* α-cristobalite SiO2(101) surface with 4.9 single silanol groups/nm², reaction O-H* + SiMe2(OMe)2 → O-SiMe2(OMe)* + MeOH (first ligand exchange), lateral cell size 1.63 nm²: transition-state theory on HSE06-D3(BJ)//r2SCAN+rVV10 with a ωB97M-V cluster correction (remark: r2SCAN+rVV10 missed its lab check on barriers; a higher saddle may lie on the way) base-10 log of the elementary-step rate constant, in s⁻¹, from the adsorbed initial state at 100 °C -3.6, base-10 log of the elementary-step rate constant, in s⁻¹, from the adsorbed initial state at 200 °C -0.3, base-10 log of the elementary-step rate constant, in s⁻¹, from the adsorbed initial state at 300 °C 1.9, base-10 log of the elementary-step rate constant, in s⁻¹, from the adsorbed initial state at 400 °C 3.4
* gas-phase dissociative electron attachment e⁻ + W(CO)5(NMe3) → W(CO)5⁻ + NMe3: r2SCAN-D4//ωB97X-D3(BJ) (remark: not checked against measurements) 0 K thermochemical threshold energy -0.83 eV
* a-InGaZnO4 (cooling rate 3 K/ps), O atom (neighbours Ga at 1.84 Å (which has 4 O), In at 2.16 Å (4 O), In at 2.19 Å (6 O), In at 2.44 Å (6 O); 2.66 Å from the defect) at an O vacancy (charge +2; the missing O was bonded to 2 In, 1 Ga and 1 Zn; nearest metals Zn at 2.3 Å, Ga at 2.3 Å, In at 2.4 Å, In at 2.4 Å and Zn at 3.7 Å): LAK with a full core hole on r2SCAN geometries (remark: such values missed their lab check; a learned potential made the glass) shift in the O K-edge absorption threshold with respect to the same atom without the defect -0.07 eV, O K-edge XAS centroid shift vs. the same atom in the defect-free structure 0.16 eV
* bare TiSi2 (001) substrate (C54 phase), O atom (in C6MoO5; bonded to C, and to Ti of the surface) of reacted Mo(CO)6 (split into C6MoO5 (on Si and Ti) and O (on Si and Ti)), θ = 0.64 nm⁻²: r2SCAN ΔSCF on r2SCAN+rVV10 geometries (remark: not checked against measurements; the thin slab distorts; the surface is metastable, as it has a lower form; other products may be lower) O 1s XPS chemical shift (work function of the adsorbate-free surface added) from O bound to C in gas-phase molybdenum hexacarbonyl -2.86 eV, initial-state part of the O 1s shift (relative to O bonded to C in gaseous hexacarbonylmolybdenum, after adding the adsorbate-free surface's work function) -0.67 eV, final-state (screening) part of the O 1s shift (relative to O bonded to C in gaseous hexacarbonylmolybdenum, after adding the adsorbate-free surface's work function) -2.19 eV
* hydrogen-occupied oxygen vacancy (one H) in a-In-Hf-Zn-O, metal atomic ratio In:Hf:Zn = 3:1:2, total charge 0, r(H–In)₁ = 1.81 Å, r(H–In)₂ = 2.08 Å, r(H···O) = 2.65 Å to the nearest O: r2SCAN (remark: a learned potential made the glass) Bader net charge on hydrogen -0.42 e
* wurtzite InN (P63mc), Re on In's site: DD-RSH-CAM + a hydrogenic model with r2SCAN's band mass (remark: an unsure finite-size correction; spin-orbit coupling matters here, and is left out; less sure for a partly filled d or f shell; this method missed its lab check) (4+/3+) defect level above the top of the valence band 0.60 eV, (4+/3+) defect level below the bottom of the conduction band 0.09 eV, (3+/2+) defect level above the top of the valence band 0.63 eV, (3+/2+) defect level below the bottom of the conduction band 0.05 eV, (2+/+) defect level above the top of the valence band 0.66 eV, (2+/+) defect level below the bottom of the conduction band 0.02 eV
* pristine Ag(111), Cl atom (bonded to 3 Ag of the surface) of the adsorbed product of the step MoCl5 → MoCl4* + Cl*, θ = 0.87 nm⁻²: RPBE ΔSCF on r2SCAN+rVV10 geometries (remark: its lab check passed, but had no case like this; may be in another magnetic state; the product may have lower forms) Cl 2p3/2 core-level binding energy relative to E_F (calibrated against one experimental peak) 196.68 eV
* reaction Al(hfac)Cl2* → Al(hfac)Cl* + Cl* on Al/Cu-terminated η2-CuAl(001) (axes b < c < a), hfac: hexafluoroacetylacetonate: rev-vdW-DF2 (remark: this method missed its lab check) activation energy from the adsorbed reactant 0.05 eV, E_a,app (from the gas-phase reactant) -3.09 eV
* H-saturated Si(100)-2×1 (two H per dimer, one on each Si), band of the C-C stretch of CH3 bonded to C (the 3rd highest in wavenumber of 3 such; 2 modes per cell) at the reacting site after the step Si-H* + Mo(NtBu)2(NMe2)2 → Si-Mo(NtBu)2(NMe2)* + HNMe2, A_cell = 1.2 nm²: rev-vdW-DF2 (remark: the product may have lower forms) mean bond distance of the stretching bonds 1.538 angstrom
* rutile TiO2 (No. 136), Rh dopant on a Ti site, charge 0, spin 1/2, about C2h symmetry, nucleus: Ti with 6 O at 1.92 to 1.99 Å, 3.58 Å from the atom with the most spin, mean of 4 alike: r2SCAN on HSE06 geometries (remark: not checked against measurements) quadrupole coupling constant eQV_zz/h for titanium-47 -17.0 MHz
* bare Mo(110) surface, band of the up-and-down vibration of H bonded to three Mo (mixed with the in-plane vibration of H bonded to three Mo; the lower in wavenumber of 2 such; one mode per cell) at the reacting site before the step SiH2* → SiH* + H* (earlier: SiH4 dissociates at its bond to H, then the fragment gives H to the face), A_cell = 1.1 nm²: PBEsol (remark: such values missed their lab check in r2SCAN+rVV10) ν̃_harm 1126 cm^-1
* α-Al2O3, C-Mg pair (C_O–Mg_Al), charge -1, spin 1, about C1 symmetry, nucleus: O with 3 Al at 1.81 to 1.99 Å and 1 Mg at 2.08 Å, 2.65 Å from the atom with the most spin: HSE06 isotropic hyperfine parameter a for ¹⁷O -16.2 MHz, anisotropic part b of the ¹⁷O hyperfine interaction (A∥ = a_iso + 2b) -4.82 MHz, oxygen-17 quadrupole coupling constant (QCC) 2.62 MHz, EFG asymmetry parameter η 0.74, site spin magnetisation (Voronoi-cell integration) 0.056 electrons, s-projected spin magnetization within the atom's PAW sphere 0.004 electrons
* Si-doped MgZnO2 (Pmc2₁) with 3.12% of the Mg sites replaced by Si (6.6×10²⁰ cm⁻³), ordered alloy supercell, periodic charge-neutral doping, pristine r2SCAN lattice constants, SOC not included: r2SCAN (remark: the same calculation in HSE06 missed its lab check; the Fermi level is uncertain) Fermi level position above the VBM 3.648 eV, energy upshift ΔE of the fundamental absorption edge 1.003 eV
* wurtzite AlN (P63mc), Si on Al's site next to a vacancy of N, charge -1, spin 1/2, about Cs symmetry, nucleus: N with 4 Al at 1.86 to 1.93 Å, 3.52 Å from the atom with the most spin, mean of 2 alike: DD-PBE0 on HSE06 geometries ¹⁴N isotropic hyperfine coupling constant 26.2 MHz, ¹⁴N dipolar HFCC A_dip (A∥ = A_iso + 2A_dip) 2.36 MHz, ¹⁴N quadrupole coupling constant e²qQ/h -0.23 MHz, site spin magnetisation (Voronoi-cell integration) 0.056 electrons
* tetragonal CuAl2 (No. 140), interstitial N paired with Ru substituting for Cu, θ-type cell of 96 sites, r = 3.84 Å, 1 common host neighbour, 4 Al around N: RPBE on rescaled r2SCAN geometries (remark: not checked against measurements) pair binding energy (positive when binding is favorable) 0.099 eV
* orthorhombic ZrSi2 (No. 63), C49 phase (c < a < b setting), (100)[001] shear, remaining stress components relaxed to zero: r2SCAN (remark: past the first instability in r2SCAN) energy increase ΔE relative to the unsheared crystal at 14% shear strain 116.7 meV per atom, energy increase ΔE relative to the unsheared crystal at 17.5% shear strain 173.4 meV per atom, energy increase ΔE relative to the unsheared crystal at 21% shear strain 234.9 meV per atom, energy increase ΔE relative to the unsheared crystal at 24.5% shear strain 297.7 meV per atom, energy increase ΔE relative to the unsheared crystal at 28% shear strain 359.0 meV per atom